{"formula": "KCu4S3", "sg": "P4/mmm, #123", "case": "r2SCAN structure", "xc": "GGA-PBEsol", "(ρ₀λ)_a, constant mean free path [×10⁻¹⁶ Ω m²]": 21.5, "c-axis ρ₀λ figure of merit in the constant-mean-free-path approximation [×10⁻¹⁶ Ω m²]": 115, "product of bulk resistivity and electron mean free path ρ0λ (constant λ, conductivity averaged over directions) [×10⁻¹⁶ Ω m²]": 29.5}
{"formula": "Li2Rh3B2", "sg": "Pbam, #55", "case": "r2SCAN structure, axes c < a < b", "xc": "r²SCAN", "(ρ₀λ)_a, constant mean free path [×10⁻¹⁶ Ω m²]": 23.8, "ρλ along the b axis at constant λ [×10⁻¹⁶ Ω m²]": 27.2, "c-axis ρ₀λ figure of merit in the constant-mean-free-path approximation [×10⁻¹⁶ Ω m²]": 18.1, "product of bulk resistivity and electron mean free path ρ0λ (constant λ, conductivity averaged over directions) [×10⁻¹⁶ Ω m²]": 22.4}
{"formula": "α-AuSe", "sg": "C2/m", "case": "r2SCAN structure, axes b < c < a", "xc": "GGA-PBEsol", "remark": "without dispersion, so weakly bound layers or chains may lie too far apart", "product of bulk resistivity and electron mean free path ρ0λ (constant λ, conductivity averaged over directions) [×10⁻¹⁶ Ω m²]": 90.2}
{"formula": "C15 ZrMo2", "xc": "GGA-PBEsol", "remark": "not checked against measurements", "ρλ at constant λ [×10⁻¹⁶ Ω m²]": 11.4}
{"formula": "NbAu2", "sg": "P6/mmm, #191", "case": "r2SCAN structure", "xc": "HSE06", "remark": "the lattice has imaginary phonons at 295 K in one or more functionals", "(ρ₀λ)_a, constant mean free path [×10⁻¹⁶ Ω m²]": 36.0, "c-axis ρ₀λ figure of merit in the constant-mean-free-path approximation [×10⁻¹⁶ Ω m²]": 9.43, "product of bulk resistivity and electron mean free path ρ0λ (constant λ, conductivity averaged over directions) [×10⁻¹⁶ Ω m²]": 18.6}
{"formula": "L12 MgAg3", "xc": "r²SCAN", "remark": "not checked against measurements", "ρλ at constant λ [×10⁻¹⁶ Ω m²]": 8.60}
{"formula": "Rh2As", "sg": "Fm-3m, #225", "case": "r2SCAN structure", "xc": "HSE06", "ρλ at constant λ [×10⁻¹⁶ Ω m²]": 10.4}
{"formula": "BaNiSn3", "sg": "I4mm", "case": "r2SCAN structure", "xc": "r²SCAN", "(ρ₀λ)_a, constant mean free path [×10⁻¹⁶ Ω m²]": 17.7, "c-axis ρ₀λ figure of merit in the constant-mean-free-path approximation [×10⁻¹⁶ Ω m²]": 25.7, "product of bulk resistivity and electron mean free path ρ0λ (constant λ, conductivity averaged over directions) [×10⁻¹⁶ Ω m²]": 19.7}
{"formula": "SrPt5", "sg": "P6/mmm", "case": "r2SCAN structure", "xc": "LAK", "(ρ₀λ)_a, constant mean free path [×10⁻¹⁶ Ω m²]": 15.6, "c-axis ρ₀λ figure of merit in the constant-mean-free-path approximation [×10⁻¹⁶ Ω m²]": 9.46, "product of bulk resistivity and electron mean free path ρ0λ (constant λ, conductivity averaged over directions) [×10⁻¹⁶ Ω m²]": 12.8}
{"formula": "CsGa7", "sg": "R-3m", "case": "r2SCAN structure", "xc": "HSE06", "(ρ₀λ)_a, constant mean free path [×10⁻¹⁶ Ω m²]": 36.9, "c-axis ρ₀λ figure of merit in the constant-mean-free-path approximation [×10⁻¹⁶ Ω m²]": 199, "product of bulk resistivity and electron mean free path ρ0λ (constant λ, conductivity averaged over directions) [×10⁻¹⁶ Ω m²]": 50.7}
{"formula": "YAgSn", "sg": "P63mc, #186", "case": "r2SCAN structure", "xc": "HSE06", "(ρ₀λ)_a, constant mean free path [×10⁻¹⁶ Ω m²]": 71.4, "c-axis ρ₀λ figure of merit in the constant-mean-free-path approximation [×10⁻¹⁶ Ω m²]": 160, "product of bulk resistivity and electron mean free path ρ0λ (constant λ, conductivity averaged over directions) [×10⁻¹⁶ Ω m²]": 87.6}
{"formula": "TaIrTe4", "sg": "Pmn21", "case": "r2SCAN structure, axes a < b < c", "xc": "r²SCAN", "remark": "without dispersion, so weakly bound layers or chains may lie too far apart; its Fermi surface is small, so slight doping could change this greatly", "(ρ₀λ)_a, constant mean free path [×10⁻¹⁶ Ω m²]": 82.6, "ρλ along the b axis at constant λ [×10⁻¹⁶ Ω m²]": 1470, "c-axis ρ₀λ figure of merit in the constant-mean-free-path approximation [×10⁻¹⁶ Ω m²]": 1130, "product of bulk resistivity and electron mean free path ρ0λ (constant λ, conductivity averaged over directions) [×10⁻¹⁶ Ω m²]": 219}
{"formula": "LiSn", "sg": "P2/m, #10", "case": "r2SCAN structure, axes b < a < c", "xc": "r²SCAN with spin–orbit coupling", "product of bulk resistivity and electron mean free path ρ0λ (constant λ, conductivity averaged over directions) [×10⁻¹⁶ Ω m²]": 14.1}
{"formula": "CaCu4Al8", "sg": "I4/mmm", "case": "r2SCAN structure", "xc": "LAK", "(ρ₀λ)_a, constant mean free path [×10⁻¹⁶ Ω m²]": 18.9, "c-axis ρ₀λ figure of merit in the constant-mean-free-path approximation [×10⁻¹⁶ Ω m²]": 19.2, "product of bulk resistivity and electron mean free path ρ0λ (constant λ, conductivity averaged over directions) [×10⁻¹⁶ Ω m²]": 19.0}
{"formula": "Zr2InC MAX phase", "sg": "P63/mmc", "case": "r2SCAN structure", "xc": "HSE06", "(ρ₀λ)_a, constant mean free path [×10⁻¹⁶ Ω m²]": 16.1, "c-axis ρ₀λ figure of merit in the constant-mean-free-path approximation [×10⁻¹⁶ Ω m²]": 75.4, "product of bulk resistivity and electron mean free path ρ0λ (constant λ, conductivity averaged over directions) [×10⁻¹⁶ Ω m²]": 21.9}
{"formula": "BaIr2P2", "sg": "I4/mmm", "case": "r2SCAN structure", "xc": "GGA-PBEsol", "(ρ₀λ)_a, constant mean free path [×10⁻¹⁶ Ω m²]": 14.6, "c-axis ρ₀λ figure of merit in the constant-mean-free-path approximation [×10⁻¹⁶ Ω m²]": 14.6, "product of bulk resistivity and electron mean free path ρ0λ (constant λ, conductivity averaged over directions) [×10⁻¹⁶ Ω m²]": 14.6}
{"formula": "Cs3Cu8Se6", "sg": "C2/m, #12", "case": "r2SCAN structure, axes b < c < a", "xc": "HSE06", "product of bulk resistivity and electron mean free path ρ0λ (constant λ, conductivity averaged over directions) [×10⁻¹⁶ Ω m²]": 58.3}
{"formula": "Ta3Ga2", "sg": "P4/mbm, #127", "case": "r2SCAN structure", "xc": "GGA-PBEsol", "(ρ₀λ)_a, constant mean free path [×10⁻¹⁶ Ω m²]": 26.5, "c-axis ρ₀λ figure of merit in the constant-mean-free-path approximation [×10⁻¹⁶ Ω m²]": 11.7, "product of bulk resistivity and electron mean free path ρ0λ (constant λ, conductivity averaged over directions) [×10⁻¹⁶ Ω m²]": 18.7}
{"formula": "Sr3Hg2", "sg": "P4/mbm, #127", "case": "r2SCAN structure", "xc": "LAK", "remark": "a lower, magnetic state may exist", "(ρ₀λ)_a, constant mean free path [×10⁻¹⁶ Ω m²]": 26.7, "c-axis ρ₀λ figure of merit in the constant-mean-free-path approximation [×10⁻¹⁶ Ω m²]": 17.5, "product of bulk resistivity and electron mean free path ρ0λ (constant λ, conductivity averaged over directions) [×10⁻¹⁶ Ω m²]": 22.7}
{"formula": "Ni3Sn-type Mg0.75Cd0.25", "case": "r2SCAN structure", "xc": "GGA-PBEsol", "(ρ₀λ)_a, constant mean free path [×10⁻¹⁶ Ω m²]": 12.7, "c-axis ρ₀λ figure of merit in the constant-mean-free-path approximation [×10⁻¹⁶ Ω m²]": 14.0, "product of bulk resistivity and electron mean free path ρ0λ (constant λ, conductivity averaged over directions) [×10⁻¹⁶ Ω m²]": 13.1}
{"formula": "Chevrel-phase TlMo6Se8", "case": "r2SCAN structure", "xc": "LAK", "(ρ₀λ)_a, constant mean free path [×10⁻¹⁶ Ω m²]": 53.7, "c-axis ρ₀λ figure of merit in the constant-mean-free-path approximation [×10⁻¹⁶ Ω m²]": 46.2, "product of bulk resistivity and electron mean free path ρ0λ (constant λ, conductivity averaged over directions) [×10⁻¹⁶ Ω m²]": 51.0}
{"formula": "hafnium tin carbide MAX phase", "sg": "P63/mmc, #194", "case": "r2SCAN structure", "xc": "GGA-PBEsol", "(ρ₀λ)_a, constant mean free path [×10⁻¹⁶ Ω m²]": 12.0, "c-axis ρ₀λ figure of merit in the constant-mean-free-path approximation [×10⁻¹⁶ Ω m²]": 21.0, "product of bulk resistivity and electron mean free path ρ0λ (constant λ, conductivity averaged over directions) [×10⁻¹⁶ Ω m²]": 14.0}
{"formula": "Hf5Rh2In4", "sg": "Pbam, #55", "case": "r2SCAN structure, axes c < a < b", "xc": "r²SCAN", "(ρ₀λ)_a, constant mean free path [×10⁻¹⁶ Ω m²]": 75.4, "ρλ along the b axis at constant λ [×10⁻¹⁶ Ω m²]": 190, "c-axis ρ₀λ figure of merit in the constant-mean-free-path approximation [×10⁻¹⁶ Ω m²]": 15.1, "product of bulk resistivity and electron mean free path ρ0λ (constant λ, conductivity averaged over directions) [×10⁻¹⁶ Ω m²]": 35.3}
{"formula": "BaSb3", "sg": "C2/m, #12", "case": "r2SCAN structure, axes c < b < a", "xc": "LAK", "remark": "without dispersion, so weakly bound layers or chains may lie too far apart; its Fermi surface is small, so slight doping could change this greatly", "product of bulk resistivity and electron mean free path ρ0λ (constant λ, conductivity averaged over directions) [×10⁻¹⁶ Ω m²]": 162}